DFT results

Compound, Symmetry, System, Functional, Remark, Result
monoclinic hafnium dioxide, "P21/c, #14", "iron replacing hafnium (Fe_Hf), spin magnetic moments of 4 and 5 μB in charge states 0 and -1, respectively", HSE06 hybrid DFT, "the spin is unsure; the host also self-traps holes; from an extrapolated curve; such barriers missed their lab check, and real ones can be far lower", "classical hole trapping barrier from configuration-coordinate potential energy curves, defect charge -1 before capture 0.01 eV; Marcus barrier height for hole trapping at the defect with charge -1 0.03 eV"
low-density amorphous InGaZnO4 (mass density 5.53 g/cm³) containing an F_i defect, -, "site of a twofold-coordinated fluoride anion at charge -1, F–Zn and F–In distances of 1.98 and 2.09 Å respectively, Fermi energy at the conduction band edge, with respect to ½F2", HSE06 hybrid DFT, a learned potential made the glass; not checked against measurements; one site in one model, formation energy in charge state -1 -3.70 eV
free-standing (110) film of 3 cation layers cut from zinc blende (F-43m) AlN, -, "indexing cell: 4.4 × 4.4 × 4.4 Å, adsorbates: none", HSE06 on r²SCAN+rVV10 geometries, not checked against measurements; the k-mesh can miss a band edge, "electron affinity E_vac − EC (bulk EC, avg. of both faces) 2.18 eV"
(0001) face of beta-Si3N4 bearing 6.0 NH2 and 6.0 NH species per square nanometre, -, "O atom (in C13H17HfO; bonded to C and Hf; accepting an H bond from N) of the adsorbed product of the step N-H* + Hf(MeCp)2Me(OMe) → N-Hf(MeCp)2(OMe)* + CH4, surface coverage 0.67 nm⁻²", r²SCAN ΔSCF on r²SCAN+rVV10 geometries, "its lab check passed, but had no case like this; the product may have lower forms", "O 1s core-level binding energy (CLBE, from the surface's pre-adsorption vacuum level, aligned to one measured peak) 535.59 eV"
clean W(110) surface, -, "reaction MeSO3H → CH3O3S* + H* (by C-H scission; MeSO3H = methanesulfonic acid), 10 Pa gas pressure, 1.13 nm² cell", transition-state theory on optB88-vdW//r²SCAN+rVV10, "r2SCAN+rVV10 missed its lab check on sticking probabilities; a lower path may exist; a lower, reacted state exists; assumes that the H is carried off; with estimated vibrations", "base-10 logarithm of the per-site net rate in s⁻¹ at 150 °C, assuming no competing reactions 3.7; base-10 logarithm of the per-site net rate in s⁻¹ at 250 °C, assuming no competing reactions 3.0; base-10 logarithm of the per-site net rate in s⁻¹ at 350 °C, assuming no competing reactions 2.4; base-10 logarithm of the per-site net rate in s⁻¹ at 450 °C, assuming no competing reactions 2.0"
gas-phase dissociation Zr(NMe2)2(OH)2 → Zr(NMe2)2(OH) + OH, -, -, ωB97M-V//ωB97X-D3(BJ), not checked against measurements, "bond strength (BDE, 0 K) 5.44 eV"
quartz (silicon dioxide), "P3221, #154", "selenium replacing oxygen (Se_O), lowest formation energy configuration for each q", HSE06 hybrid DFT, not checked against measurements, "relaxation volume in charge state +1 with the Fermi level at the valence band maximum 19.4 Å3; charge-state +1 relaxation volume, Fermi level pinned to the conduction band edge 36.3 Å3"
CuAu-ordered GaAlAs2, -, "hafnium replacing gallium (Hf_Ga), atomically ordered alloy", G0W0@r²SCAN + r²SCAN relaxation energies, "spin-orbit coupling matters here, and is left out; less sure for a partly filled d or f shell; not converged with the cell's size; not checked against measurements", E(1+/0) - E_VBM 1.61 eV
oxygen vacancy near the a-SiO2/a-InGaZnO4 interface, -, "1.6 Å deep in the a-SiO2 layer measured from interface 1, bonded to 2 Si and 1 Zn", TASK, one site in one model; the same calculation in HSE06 missed its lab check, "ε(+2/0) − E_VBM, a-InGaZnO4 2.11 eV"
a Si dangling bond (backed by three C) near the interface of SiO2 on 4H-SiC(11-20), -, "0.8 Å into the 4H-SiC from interface 2, total charge 0, reaction: Si-H → H in one of that atom's back bonds", HISS, one path at one site in one model; the same calculation in HSE06 missed its lab check, "forward activation energy 3.69 eV; activation energy for the reverse reaction, Ea,r 0.26 eV; energy difference between final and initial states, E_f − Ei 3.44 eV"
boron at the coherent heterophase boundary joining the (111) plane of iridium to the (0001) plane of ruthenium, -, "A = 0.77 nm² per solute, coincidence lattice of 1:1 surface meshes, azimuthal rotation 0°, Ru strained by 0.5% and 0.5%", DFT (PBEsol), "the same calculation in r2SCAN missed its lab check; an idealized interface, with no sites tried inside the Ru; the conductor would break within itself first", "change in Griffith work of interfacial separation per solute atom (Rice-Wang, negative if embrittling), solute on the ruthenium fracture surface -0.81 eV"
a-In-Ga-O (cation ratio In:Ga = 3:1), -, "O atom (bonded to 1 In and 2 Ga; 3.18 Å from the defect) at interstitial H (charge +1; as a hydroxyl; nearest metals Ga at 2.4 Å, In at 2.5 Å, Ga at 2.5 Å, In at 2.6 Å and In at 3.3 Å)", r2SCAN meta-GGA, such values missed their lab check; a learned potential made the glass, ¹⁷O NMR quadrupolar coupling parameter C_Q 5.19 MHz; ηQ 0.58